{"formula": "IrOCl + Cl channel of gas-phase IrOCl2 dissociation", "xc": "r2SCAN-D4//ωB97X-D3(BJ)", "remark": "not checked against measurements", "dissociation energy at 0 K [eV]": 3.29}
{"formula": "the gas-phase dissociation Cu(thd) → Cu + thd", "case": "thd: 2,2,6,6-tetramethyl-3,5-heptanedionato", "xc": "ωB97M-V//ωB97X-D3(BJ)", "remark": "not checked against measurements", "dissociation energy at 0 K [eV]": 3.46}
{"formula": "gas-phase dissociation As(vinyl)3 → As(vinyl)2 + C2H3", "xc": "ωB97M-V//ωB97X-D3(BJ)", "remark": "not checked against measurements", "dissociation energy at 0 K [eV]": 2.85}
{"formula": "gas-phase dissociation BMe2(NMe2) → BMe(NMe2) + CH3", "xc": "ωB97M-V//ωB97X-D3(BJ)", "remark": "not checked against measurements", "dissociation energy at 0 K [eV]": 4.41}
{"formula": "the gas-phase dissociation (SiMe2OMe)2O → CH3OSi(CH3)OSi(CH3)2OCH3 + CH3", "case": "parent molecule: 1,3-dimethoxytetramethyldisiloxane", "xc": "ωB97M-V//ωB97X-D3(BJ)", "remark": "not checked against measurements", "dissociation energy at 0 K [eV]": 4.15}
{"formula": "the gas-phase dissociation CF3SH → CF3S + H", "case": "parent molecule: trifluoromethanethiol", "xc": "B2GP-PLYP-D3(BJ)//ωB97X-D3(BJ)", "remark": "not checked against measurements", "dissociation energy at 0 K [eV]": 3.74}
{"formula": "the gas-phase dissociation Sn(OH)(OiPr) → Sn(OH) + OiPr", "xc": "B2GP-PLYP-D3(BJ)//ωB97X-D3(BJ)", "remark": "not checked against measurements", "dissociation energy at 0 K [eV]": 3.68}
{"formula": "the gas-phase dissociation BCl2(AsH3) → BCl2 + AsH3", "xc": "PBE0-D3(BJ)//ωB97X-D3(BJ)", "remark": "not checked against measurements", "dissociation energy at 0 K [eV]": 0.56}
{"formula": "the gas-phase dissociation TeMe(NHMe) → Te(NHMe) + CH3", "xc": "PBE0-D3(BJ)//ωB97X-D3(BJ)", "remark": "not checked against measurements", "dissociation energy at 0 K [eV]": 2.09}
{"formula": "GeBrI + I channel of gas-phase GeBrI2 dissociation", "xc": "r2SCAN-D4//ωB97X-D3(BJ)", "remark": "not checked against measurements", "dissociation energy at 0 K [eV]": 1.16}
{"formula": "the gas-phase dissociation TiHCl3 → TiCl3 + H", "xc": "r2SCAN-D4//ωB97X-D3(BJ)", "remark": "not checked against measurements", "dissociation energy at 0 K [eV]": 2.26}
{"formula": "gas-phase dissociation SiMeF → SiMe + F", "xc": "ωB97M-V//ωB97X-D3(BJ)", "remark": "not checked against measurements", "dissociation energy at 0 K [eV]": 6.39}
{"formula": "gas-phase dissociation BMe2(PH3) → BMe(PH3) + CH3", "xc": "ωB97M-V//ωB97X-D3(BJ)", "remark": "not checked against measurements; a ground state's spin is unsure", "dissociation energy at 0 K [eV]": 3.99}
{"formula": "the gas-phase dissociation RuO3F → RuO3 + F", "xc": "B2GP-PLYP-D3(BJ)//ωB97X-D3(BJ)", "remark": "not checked against measurements", "dissociation energy at 0 K [eV]": 2.40}
{"formula": "the gas-phase dissociation Ta(O)H2 → Ta(O)H + H", "xc": "r2SCAN-D4//ωB97X-D3(BJ)", "remark": "not checked against measurements; a ground state's spin is unsure", "dissociation energy at 0 K [eV]": 3.22}
{"formula": "the gas-phase dissociation HfEt(NMe2)2 → HfEt(NMe2) + NMe2", "xc": "r2SCAN-D4//ωB97X-D3(BJ)", "remark": "not checked against measurements; the spin-orbit correction may lower a closed shell slightly too much", "dissociation energy at 0 K [eV]": 3.91}